a model fitted to full electron-phonon transport (PBEsol, on bands fitted to HSE06's, with spin-orbit coupling) predicts that NaTaSe2 in P63/mmc (carriers: electrons) has an optimal orientation-averaged n-type S²σ from a model fitted to full e-ph matrix elements of 41 μW/(cm K²).
a model fitted to full electron-phonon transport (PBEsol, on bands fitted to HSE06's) predicts that CsLuO2 in R-3m (carriers: electrons) has an optimal orientation-averaged n-type S²σ from a model fitted to full e-ph matrix elements of 14 μW/(cm K²).